First-principles data

When the V(O)-Sr(Hf) associate in baddeleyite-type hafnium oxide (q = -1, S = 1/2, 3-fold coordinated O site with a mean Hf–O distance of 2.08 Å, approximate C1 symmetry) is calculated with HSE06, the summed spin population Σρ(Hf) is 0.53 electrons, the summed spin population Σρ(O) is 0.31 electrons and the summed spin population Σρ(Sr) is 0.16 electrons. We ran transition-state theory on ωB97M-V//r²SCAN+rVV10 on the reaction O-Co(C5H5)* + HCOOH → O-Co(O2CH)* + CpH (co-reactant's ligand exchange; following O-H* + CoCp2 → O-Co(C5H5)* + CpH; the grafted Co is bonded to one O and one OH of the surface) on α-cristobalite SiO2(101) with 4.9 single Si-OH groups per nm² (surface cell area 1.63 nm²) (remark: r2SCAN+rVV10 missed its lab check on barriers; a lower path may exist; a spin crossing wasn't calculated; its electronic state is in doubt; the reference surface isn't in its lowest form) and found that its log10 of the reaction rate per free site in s⁻¹ from the gas at 1 Torr and 100 °C is 4.4, its log10 of the reaction rate per free site in s⁻¹ from the gas at 1 Torr and 200 °C is 3.7, its log10 of the reaction rate per free site in s⁻¹ from the gas at 1 Torr and 300 °C is 3.3, its log10 of the reaction rate per free site in s⁻¹ from the gas at 1 Torr and 400 °C is 3.1, its log10 of the surface reaction rate constant in s⁻¹, starting from the adsorbed state, at 100 °C is 5.8 and its log10 of the surface reaction rate constant in s⁻¹, starting from the adsorbed state, at 200 °C is 7.4. We ran r2SCAN on an O vacancy with added NH near the interface of orthorhombic Hf0.5Zr0.5O2(100) on amorphous SiO2 (d = 0.3 Å from interface 1, in the o-Hf0.5Zr0.5O2 region) (remark: one site in one model; a metastable level in HSE06; the same calculation in HSE06 missed its lab check) and found that its defect charge transition energy (+1/0) above the valence band edge of orthorhombic Hf0.5Zr0.5O2 is 0.46 eV.